Simulation summary

We ran rev-vdW-DF2 on monoclinic WMoO₆ in P2₁/m, No. 11 (-0.8% uniaxial strain along [010]) and found that its hole mass (harmonic mean over directions) is 1.727 m_e, its energy relative to the unstrained cell is 0.611 meV/atom and its uniaxial stress, positive in tension is -1.980 GPa. We ran PBEsol on ZnBi2GeO6 in R3 (remark: doubtful) and found that its hole mass (harmonic mean over directions) is 1.647 m_e. When Li8SnO6 in R-3 (+2% biaxial strain in the (10-10) plane, other dimensions held) is calculated with PBEsol (remark: doubtful), the hole mass (harmonic mean over directions) is 1.924 m_e. We ran PBE on trigonal zinc silicon nitride (ZnSiN₂) in P3m1, No. 156 and found that its hole mass (harmonic mean over directions) is 0.652 m_e. We ran AM05 on tetragonal W₃MoO₁₂ in P4, No. 75 (remark: doubtful) and found that its hole mass (harmonic mean over directions) is 1.732 m_e. We ran PBE on monoclinic Ga₅AlP₆ in Cm, No. 8 (-2% uniaxial strain along [010]) and found that its hole mass (harmonic mean over directions) is 0.228 m_e, its energy relative to the unstrained cell is 3.667 meV/atom and its uniaxial stress, positive in tension is -2.745 GPa. When orthorhombic CaHf₂O₅ in Cmcm, No. 63 (+0.75% biaxial strain in the (001) plane) is calculated with LDA (remark: doubtful), the hole mass (harmonic mean over directions) is 1.395 m_e. When hexagonal Al₂BN₃ in P6₃mc, No. 186 (at 4 GPa) is calculated with r²SCAN, the hole mass (harmonic mean over directions) is 0.857 m_e. When SnGeC2 in Cm (+1% biaxial strain in the (001) plane, other dimensions held) is calculated with r²SCAN, the hole mass (harmonic mean over directions) is 0.361 m_e, the energy relative to the unstrained cell is 3.466 meV/atom and the mean in-plane stress, positive in tension is 4.088 GPa. When orthorhombic GeZr₂SiO₈ in Cmm2, No. 35 is calculated with TASK, the hole mass (harmonic mean over directions) is 2.010 m_e. We ran PBE on orthorhombic NaAgGeO₃ in Pmm2, No. 25 (remark: doubtful) and found that its hole mass (harmonic mean over directions) is 1.206 m_e. We ran PBE on tetragonal LaYAl₂O₆ in I4̄2m, No. 121 (-1.5% biaxial strain in the (001) plane) (remark: doubtful) and found that its hole mass (harmonic mean over directions) is 1.001 m_e. We ran PBEsol on monoclinic Mg₂MnSe₃ in C2/m, No. 12 (+1% biaxial strain in the (100) plane) and found that its hole mass (harmonic mean over directions) is 0.497 m_e, its largest spin moment on one atom is 4.219 μB, its energy relative to the unstrained cell is 1.601 meV/atom and its mean in-plane stress, positive in tension is 1.317 GPa. When orthorhombic Zr₃Ge₃N₈ in Imm2, No. 44 is calculated with PBE (remark: doubtful), the hole mass (harmonic mean over directions) is 2.643 m_e. We ran LDA on wurtzite ZnO in P63mc (+1% uniaxial strain along [1-100]) and found that its hole mass (harmonic mean over directions) is 0.449 m_e, its energy relative to the unstrained cell is 0.370 meV/atom and its uniaxial stress, positive in tension is 1.228 GPa. As measured, unstrained ZnO (P63mc) has a hole mass of 0.59 m_e (overall value). When SnSi5 in P21/m (-1% biaxial strain in the (001) plane) is calculated with r²SCAN (remark: doubtful: the gap is so narrow that the bands may be inverted), the hole mass (harmonic mean over directions) is 0.248 m_e. When monoclinic Si₅GeN₈ in Pm, No. 6 (+1.5% biaxial strain in the (001) plane) is calculated with LDA, the hole mass (harmonic mean over directions) is 1.003 m_e. We ran PBE on HfGe2SiO8 in P3 (+2.4% biaxial strain in the (0001) plane) (remark: doubtful) and found that its hole mass (harmonic mean over directions) is 2.696 m_e. When HfSnSi2O8 in I-4m2 is calculated with PBE, the hole mass (harmonic mean over directions) is 2.349 m_e. We ran PBE+U on rhombohedral SnLa₂TiO₆ in R3̄, No. 148 (remark: doubtful) and found that its hole mass (harmonic mean over directions) is 0.780 m_e. When tetragonal Li₂ZnSnSe₄ in I4̄, No. 82 (+2% biaxial strain in the (001) plane, other dimensions held) is calculated with PBE, the hole mass (harmonic mean over directions) is 0.441 m_e, the energy relative to the unstrained cell is 3.861 meV/atom and the mean in-plane stress, positive in tension is 1.247 GPa. When tetragonal Sc₂O₂Se in I4/mmm, No. 139 is calculated with PBE, the hole mass (harmonic mean over directions) is 0.501 m_e. When rhombohedral Y₂SnTiO₆ in R32, No. 155 is calculated with r²SCAN, the hole mass (harmonic mean over directions) is 2.384 m_e. We ran PBEsol on rhombohedral PbZn₄S₄Se in R3m, No. 160 and found that its hole mass (harmonic mean over directions) is 0.449 m_e.